1. amorphous form of In2O3, O atom (bonded to 3 In; 3.89 Å from the defect) at interstitial H (charge -1; as H on metal; nearest metals In at 1.8 Å, In at 2.0 Å, In at 3.1 Å, In at 3.4 Å and In at 3.4 Å): r2SCAN meta-GGA (remark: not checked against measurements; a learned potential made the glass; usually not the lowest form at this charge; includes a lasting rearrangement of the glass; without the cell's charged background, about 0.2 eV higher per unit of positive charge; with the core hole its sign may differ) initial-state O 1s binding-energy shift (relative to its element's mean in the defect-free film) -0.69 eV, initial-state O 1s binding-energy shift (relative to the same atom without the defect) -0.12 eV